DFT results

Si(111), with one H on each top Si atom, reaction Si-H* + AlMe2(OiPr) → Si-AlMe(OiPr)* + CH4 (ligand exchange on a hydrogen-ended surface), 1.15 nm² cell | HSE06-D3(BJ)//r2SCAN+rVV10 with a ωB97M-V cluster correction (remark: not checked against measurements) | adsorption energy before reaction (negative if bound): -0.58 eV | reaction energy (from the separated reactants to the separated products): -0.69 eV | reaction energy (from the separated reactants to the adsorbed products, before desorption): -0.88 eV | desorption energy of the gaseous product: 0.19 eV